Relaxed structures from a DFT study of an O vacancy near the interface of Al2O3 on In-terminated InP(001)

They can include metastable forms and reference structures, such as a clean host or a free molecule. Learned potentials proposed many of the starting structures, and made any amorphous part.

A periodic cell (Al116H4In112O195P96), relaxed in HSE06:
523
Lattice="11.8136 11.8136 0 -11.8136 11.8136 0 0.3338 0.4991 31.6408" pbc="T T T"
In -5.384 5.713 0.012
In -5.382 17.527 0.015
O -3.945 10.82 0.104
O 7.87 10.82 0.102
In -11.301 11.946 0.073
In 0.512 11.948 0.076
In -2.834 3.063 0.15
In 2.746 3.325 0.236
In -0.324 6.313 0.173
In -2.834 14.877 0.154
In 2.745 15.137 0.233
In -0.323 18.126 0.17
In -5.743 11.842 0.436
In 6.072 11.841 0.434
In -2.897 9.224 0.9
In 8.918 9.224 0.898
In -8.879 9.093 0.981
In 2.934 9.095 0.983
P 4.518 4.749 1.57
P 4.517 16.561 1.568
P -1.527 4.652 1.699
P -4.397 13.585 1.706
P 7.417 13.584 1.704
P -1.526 16.467 1.7
P 1.542 1.714 1.821
P 1.361 7.423 1.846
P -4.496 7.48 1.776
P 7.319 7.481 1.777
P 1.542 13.528 1.822
P 1.361 19.235 1.845
P -1.18 10.769 1.863
P 10.635 10.769 1.861
P -7.267 10.632 2.043
P 4.548 10.633 2.044
In 5.901 15.081 3.149
In 0.007 3.199 3.185
In 3.061 6.079 3.223
In -2.847 12.118 3.208
In 8.968 12.118 3.207
In 0.007 15.013 3.186
In -5.913 15.082 3.151
In 3.061 17.892 3.221
In -2.964 6.092 3.26
In 0.044 9.113 3.319
In -2.963 17.906 3.26
In 0.045 20.926 3.318
In -5.836 8.987 3.367
In 5.978 8.988 3.368
In -8.839 12.144 3.383
In 2.975 12.145 3.384
P -1.445 1.776 4.748
P -4.432 4.64 4.742
P 1.541 4.626 4.687
P -1.453 7.585 4.72
P -4.316 10.571 4.688
P 7.498 10.571 4.688
P -7.279 13.593 4.746
P -1.445 13.59 4.749
P 4.535 13.594 4.747
P 1.541 16.44 4.688
P -4.431 16.455 4.743
P -1.453 19.399 4.72
P -7.391 7.586 4.785
P 4.423 7.587 4.785
P -10.264 10.565 4.793
P 1.55 10.565 4.794
In 0.029 0.255 6.195
In -2.93 3.204 6.229
In 3.001 3.194 6.217
In -5.87 6.127 6.229
In 0.071 6.127 6.168
In 5.944 6.127 6.23
In -2.89 9.092 6.203
In 8.924 9.092 6.203
In -5.817 12.042 6.173
In 5.997 12.042 6.173
In 0.029 12.069 6.195
In -2.93 15.018 6.23
In 3.002 15.008 6.217
In 0.071 17.941 6.169
In -8.811 9.102 6.27
In 3.003 9.102 6.27
P 1.524 1.712 7.682
P -1.42 4.677 7.675
P 4.467 4.662 7.705
P -4.385 7.628 7.678
P 1.512 7.606 7.694
P 7.429 7.628 7.678
P -7.305 10.591 7.686
P -1.427 10.575 7.68
P 4.509 10.59 7.687
P 10.386 10.575 7.68
P -4.379 13.514 7.699
P 1.524 13.526 7.683
P 7.435 13.514 7.699
P -1.42 16.491 7.675
P 4.467 16.475 7.705
P 1.512 19.42 7.694
In -2.893 6.158 9.146
In -2.893 17.971 9.147
In 0.045 3.189 9.155
In 2.997 6.14 9.167
In -5.854 9.099 9.167
In 0.036 9.095 9.157
In 5.96 9.098 9.167
In -2.896 12.042 9.168
In 8.918 12.041 9.168
In -8.809 12.052 9.156
In 3.006 12.052 9.155
In -5.859 15 9.164
In 0.045 15.004 9.155
In 5.955 15 9.164
In 2.997 17.954 9.167
In 0.036 20.908 9.157
P -1.415 1.704 10.642
P -4.37 4.681 10.621
P 1.504 4.684 10.637
P -1.422 7.614 10.647
P 4.491 7.599 10.638
P -4.374 10.566 10.644
P 1.507 10.58 10.626
P 7.441 10.564 10.644
P -7.342 13.534 10.637
P -1.415 13.519 10.642
P 4.472 13.534 10.637
P -4.371 16.495 10.622
P 1.504 16.498 10.638
P -1.422 19.428 10.648
P 4.49 19.414 10.637
P 1.506 22.395 10.627
In -2.884 3.213 12.087
In 2.983 3.207 12.089
In 0.044 6.144 12.147
In 5.983 6.143 12.134
In -2.908 9.078 12.115
In 2.965 9.062 12.059
In 8.905 9.076 12.117
In 0.045 12.041 12.145
In 11.857 12.041 12.148
In -5.835 12.077 12.096
In 5.979 12.075 12.096
In -2.885 15.027 12.087
In 2.984 15.021 12.088
In 0.044 17.958 12.149
In 5.984 17.958 12.131
In 2.965 20.878 12.059
P -7.355 10.547 13.47
P 4.46 10.544 13.469
P 1.498 1.776 13.587
P -1.421 4.647 13.623
P 4.479 4.652 13.577
P -4.325 7.584 13.635
P 1.515 7.639 13.62
P 7.488 7.582 13.639
P -1.464 10.553 13.606
P 10.347 10.553 13.609
P -4.359 13.579 13.56
P 1.5 13.588 13.585
P 7.457 13.577 13.559
P -1.421 16.461 13.624
P 4.482 16.466 13.574
P 1.515 19.454 13.621
In -8.785 12.059 14.91
In 3.031 12.057 14.909
In 2.993 6.109 15.041
In -5.836 9.165 14.955
In 5.976 9.164 14.958
In 3 17.927 15.038
In -0.048 9.037 15.111
In -2.907 12.102 15.05
In 8.903 12.099 15.055
In -5.875 14.988 15.065
In 5.941 14.989 15.063
In -0.048 20.851 15.111
In 0.023 3.197 15.162
In -2.861 6.081 15.163
In 0.025 15.009 15.159
In -2.863 17.89 15.166
P 4.596 7.579 16.432
P 1.407 10.743 16.374
P 4.641 13.282 16.447
P 4.601 19.396 16.432
P 1.402 22.56 16.375
P -4.545 10.763 16.454
P 7.263 10.764 16.459
P -7.176 13.284 16.451
P 1.554 4.693 16.594
P -1.42 13.464 16.631
P 10.389 13.466 16.634
P -4.393 16.391 16.631
P 7.423 16.392 16.626
P 1.561 16.506 16.585
P -1.32 7.452 16.723
P -1.323 19.266 16.726
In 2.95 9.102 17.444
In 2.952 20.921 17.437
In -3.012 9.106 17.523
In 8.792 9.103 17.526
In -8.781 14.739 17.658
In 3.038 14.738 17.652
In -5.506 6.427 17.96
In 6.297 6.422 17.963
In -2.995 14.781 18.147
In 0.3 0.452 18.164
In 0.305 12.258 18.162
In 8.812 14.784 18.152
O 1.473 7.94 18.357
In -5.772 12.139 18.45
O 1.479 19.755 18.36
In 0.471 6.152 18.477
In 6.03 12.145 18.462
In 0.472 17.968 18.454
O -4.53 8.1 18.588
O 7.28 8.09 18.594
O 1.488 2.03 18.786
O 1.488 13.843 18.772
O -4.059 13.202 19.14
O 7.748 13.204 19.143
O -7.409 15.12 19.165
O 4.407 15.113 19.16
H -2.242 4.026 19.286
O -9.131 10.118 19.302
O 2.684 10.106 19.31
O -3.194 10.213 19.342
O 8.608 10.208 19.345
H -2.236 15.841 19.28
O 3.247 5.922 19.734
O -7.5 12.472 19.75
O 3.336 17.78 19.678
Al 1.303 20.8 19.747
Al 1.311 8.971 19.757
O -6.183 10.241 19.805
O 5.627 10.245 19.804
O 4.3 12.472 19.757
O 0.641 4.579 19.919
Al -4.683 9.278 19.912
Al 7.118 9.272 19.915
O 0.66 16.397 19.903
Al 4.514 4.806 20.024
O -0.387 9.341 20.017
Al 4.556 16.616 20.005
O -5.843 17.645 19.958
O 6.028 17.624 19.956
O -0.397 21.15 20.009
O -0.315 11.788 20.072
O 11.495 11.78 20.072
Al 1.087 2.912 20.249
Al 1.091 14.722 20.236
Al -1.729 10.637 20.32
Al 10.073 10.633 20.319
Al -7.847 10.824 20.318
Al 3.963 10.82 20.325
O -0.152 6.92 20.599
O -0.121 18.742 20.62
Al -7.449 14.018 20.734
Al 4.345 14.024 20.747
O -0.439 2.446 21.012
Al -3.881 13.216 20.953
Al 7.925 13.219 20.956
O -0.432 14.267 21.008
O 2.232 8.285 21.113
O -5.588 13.976 21.12
O 6.214 13.977 21.125
O 2.237 20.123 21.1
O 2.568 2.913 21.23
Al 2.912 6.686 21.239
O 2.56 14.728 21.228
Al 3.04 18.596 21.151
O -2.319 12.248 21.329
O 9.489 12.24 21.327
Al 0.417 5.495 21.411
O -4.693 8.212 21.376
O 7.096 8.208 21.384
Al 0.395 17.293 21.39
Al -5.656 6.694 21.53
Al 6.112 6.697 21.537
Al -0.879 8.321 21.497
Al -0.877 20.134 21.498
O -2.283 9.523 21.594
O -7.091 15.791 21.599
O 4.712 15.809 21.59
O -2.287 21.327 21.59
O -3.313 14.858 21.693
O 8.496 14.855 21.694
Al -0.473 12.593 21.785
Al 11.336 12.587 21.777
O -8.667 10.638 21.979
O 3.149 10.624 21.983
Al -1.593 3.245 22.131
O -4.542 11.946 22.139
O 7.268 11.949 22.143
Al -1.588 15.051 22.135
Al -5.142 15.466 22.122
Al 6.656 15.469 22.124
O 2.058 17.439 22.134
O 4.498 18.698 22.136
O 4.443 6.843 22.152
O -7.569 12.966 22.338
O 4.238 12.959 22.343
O -0.947 4.879 22.397
O -0.936 16.685 22.399
O -10.613 12.711 22.542
O 1.204 12.7 22.546
O -4.95 17.239 22.54
O 6.876 17.236 22.547
Al 3.07 4.014 22.599
O -1.99 7.375 22.633
Al 2.125 9.23 22.622
Al 3.02 15.871 22.592
O -1.99 19.182 22.63
Al 2.126 21.056 22.62
Al 8.426 8.545 22.671
Al -3.381 8.552 22.674
O 0.306 9.027 22.687
O 0.308 20.849 22.681
Al -5.894 12.867 22.811
Al 5.913 12.869 22.813
Al -2.894 11.504 23.004
Al 8.913 11.506 23.005
Al -8.999 12.125 22.99
Al 2.815 12.109 22.997
O -1 11.442 23.19
O 10.813 11.447 23.189
O -0.883 2.308 23.46
O -0.883 14.102 23.454
Al -1.622 6.009 23.647
O -5.349 14.469 23.566
O 6.456 14.471 23.57
Al -1.616 17.82 23.648
O 1.568 3.745 23.718
O 2.845 8.08 23.789
O -3.31 9.967 23.849
O 8.503 9.964 23.844
O 1.568 15.517 23.767
O 2.851 19.903 23.779
Al 0.973 2.042 23.938
O 4.105 4.714 23.889
O 4.1 16.547 23.872
Al 3.78 6.54 23.983
O -4.25 7.697 24.022
O 7.563 7.692 24.023
Al -0.08 10.204 23.971
Al 0.985 13.832 23.953
Al 3.777 18.36 23.974
Al -0.079 22.022 23.97
Al -4.641 6.007 24.245
O 1.751 10.314 24.226
O -3.031 12.906 24.158
O 8.783 12.91 24.157
Al -4.633 17.814 24.238
O 1.752 22.134 24.225
O -2.936 16.994 24.442
O -2.94 5.192 24.454
O 2.743 13.018 24.544
O -9.067 13.051 24.531
O -0.151 6.35 24.599
O -5.709 12.236 24.585
O 6.105 12.234 24.588
O -0.146 18.155 24.597
Al -4.531 13.535 24.794
Al 7.28 13.537 24.793
Al 1.132 5.105 24.859
O 5.271 6.827 24.869
Al 1.135 16.901 24.865
O 5.27 18.649 24.862
Al -1.581 13.454 25.112
Al 10.232 13.461 25.111
Al 2.359 8.957 25.247
Al 2.363 20.772 25.241
Al -3.678 8.953 25.286
Al 8.136 8.95 25.283
O 0.208 1.432 25.409
O 2.571 5.941 25.382
O -0.854 9.564 25.414
O 0.203 13.234 25.417
Al -6.82 16.366 25.406
Al 4.982 16.36 25.39
O -5.082 16.567 25.416
O 6.722 16.566 25.415
O 2.567 17.754 25.382
O -0.854 21.374 25.409
O -5.49 9.568 25.591
O 6.325 9.565 25.591
O -2.409 7.591 25.759
O -2.407 19.398 25.753
Al -3.36 4.131 25.907
Al -0.496 7.763 25.875
Al -3.353 15.942 25.906
Al -0.491 19.571 25.87
O -1.659 3.326 25.989
O -1.655 15.136 25.987
Al -6.44 8.162 26.051
Al 5.374 8.16 26.055
Al -5.769 11.245 26.063
Al 6.046 11.242 26.064
Al -8.165 13.211 26.057
Al 3.647 13.202 26.062
O -7.247 14.776 26.141
O 4.557 14.774 26.133
O -4.035 14.306 26.236
O 7.777 14.306 26.236
O 1 4.275 26.435
O 1.205 8.308 26.381
O 3.692 8.742 26.358
O 1.207 20.122 26.373
O 3.693 20.56 26.355
O -2.124 12.284 26.503
O 9.693 12.285 26.5
O 0.998 16.093 26.452
O -7.28 11.824 26.741
O 4.537 11.819 26.748
O -3.257 9.727 26.889
O 8.559 9.724 26.885
Al -1.58 10.522 26.883
Al 10.235 10.521 26.879
Al 0.714 0.978 26.992
O 4.46 5.322 27.018
Al 0.714 12.789 27
O 4.46 17.134 27.01
Al 2.578 5.08 27.139
Al 2.58 16.898 27.139
Al -0.436 3.593 27.241
O -0.755 6.536 27.203
Al -2.52 6.646 27.239
O -5.286 7.457 27.249
O 0.214 11.176 27.245
Al -0.438 15.405 27.247
O -0.753 18.352 27.203
Al -2.517 18.46 27.238
O 0.216 22.991 27.236
O 6.527 7.455 27.253
O -9.459 13.247 27.302
O 2.354 13.246 27.309
O -3.212 5.055 27.444
O -4.915 12.09 27.416
O 6.902 12.088 27.416
O -3.206 16.868 27.443
Al -3.427 13.11 27.598
Al 8.387 13.111 27.596
Al 2.566 8.084 27.745
Al 2.567 19.898 27.739
Al -7.042 15.458 27.901
Al 4.771 15.458 27.892
O -0.303 1.998 28.046
O 1.898 6.422 28.104
O -0.305 13.811 28.051
O 1.898 18.239 28.105
Al -4.174 8.866 28.248
Al 7.64 8.866 28.247
Al 5.521 6.328 28.271
Al 5.521 18.14 28.264
O 3.03 3.789 28.363
O -1.024 9.43 28.42
O 3.033 15.605 28.365
O -1.023 21.246 28.416
O 4.126 7.548 28.539
Al -6.457 12.177 28.537
Al 5.357 12.178 28.536
O 4.127 19.362 28.532
Al 0.246 6.138 28.56
O -5.737 9.683 28.635
O 6.078 9.682 28.636
O -6.964 13.892 28.638
O 4.851 13.893 28.631
O -5.692 16.443 28.645
O 6.119 16.443 28.643
Al 0.246 17.95 28.56
O -2.996 7.48 28.66
O -2.994 19.294 28.658
O -0.153 4.432 28.817
O 1.976 9.528 28.849
Al 0.384 10.37 28.774
O -3.293 14.503 28.752
O 8.52 14.502 28.753
O -0.162 16.247 28.823
O 1.975 21.341 28.844
Al 0.386 22.187 28.768
Al -8.783 13.732 28.934
Al 3.033 13.738 28.937
Al -3.965 16.077 28.914
Al 7.845 16.076 28.914
O -2.628 12.146 29.053
O 9.188 12.146 29.05
O -8.152 11.944 29.327
O 3.664 11.948 29.333
Al -1.169 13.04 29.425
Al 10.646 13.041 29.42
Al -6.663 8.551 29.562
Al 5.152 8.554 29.566
Al -1.822 8.406 29.673
O 8.466 9.554 29.747
Al -1.82 20.221 29.67
O -0.355 7.112 29.816
O -3.35 9.553 29.75
O -0.353 18.928 29.814
O -5.736 7.083 29.941
O 6.079 7.085 29.945
O -0.039 11.713 29.907
O -0.036 23.529 29.901
Al -8.811 10.501 29.958
Al 3.003 10.505 29.961
Al -3.8 11.212 29.986
Al 8.016 11.213 29.984
O -5.395 12.037 30.027
O 6.421 12.038 30.025
O 1.714 2.147 30.143
O 1.713 13.963 30.145
Al 0.553 3.495 30.176
Al 0.55 15.308 30.179
O -3.727 4.83 30.628
O -3.725 16.645 30.629
O -0.928 2.499 30.721
O -7.667 9.369 30.703
O 4.148 9.373 30.706
O -0.93 14.311 30.726
H -7.556 14.865 30.855
H 4.254 14.859 30.852
O 1.267 4.733 31.205
O 1.265 16.547 31.206
O -1.459 8.444 31.426
O -9.709 10.84 31.423
O 2.105 10.842 31.426
O -1.459 20.258 31.423
